According to evGW0@PBEsol, MgCd2SeTe2 (Cm) (at 8 GPa) has a calculated E_g (direct) of 2.377 eV.